Computed values

compound  space group  system  functional  mean NN distance [Å]  min. C–1NN distance [Å]  longest C–X distance (X = first-shell neighbor) [Å]
orthorhombic Ge$_7$C  Amm2  +1.6% (001) biaxial strain, out-of-plane dimension fixed  r²SCAN  2.260  2.100  2.275